First-principles data

According to r²SCAN+rVV10, LiMgAs in P4/nmm (remark: doubtful: it includes the strain energy of another functional's geometry) has a formation energy of -0.8 eV per atom.
According to PET-OMat-S (machine-learned potential), TaTiNb<sub>2</sub>C<sub>2</sub> in P3m1 (1/1 SL) has a formation energy of -0.6 eV per atom.
According to RPBE, Hf<sub>3</sub>Ti in P4/mmm (remark: doubtful: it includes the strain energy of another functional's geometry) has a formation energy of 0.1 eV per atom.
At the PET-OMat-S (machine-learned potential) level, Cd2MgZnSeTe3 in Pm (1 + 1 superlattice) shows a formation energy of -0.6 eV per atom.